DFT results

At the r2SCAN level, Y2InN (space group P6_3/mmc, hexagonal) shows an Y 4d electron count per atom (filled states) of 1.7, a mean energy of the filled yttrium 4d states measured from the Fermi level of -2.29 eV, an In 5s electron count per atom (filled states) of 1.2, a mean energy of the filled indium 5s states measured from the Fermi level of -4.96 eV, an In 5p electron count per atom (filled states) of 2.2 and a mean energy of the filled indium 5p states measured from the Fermi level of -1.62 eV.

At the r2SCAN level, Pd3Ag8 (space group C2/m, monoclinic) shows a Pd 4d electron count per atom (filled states) of 9.6, a mean energy of the filled palladium 4d states measured from the Fermi level of -2.12 eV, an Ag 4d electron count per atom (filled states) of 9.9 and a mean energy of the filled silver 4d states measured from the Fermi level of -4.58 eV.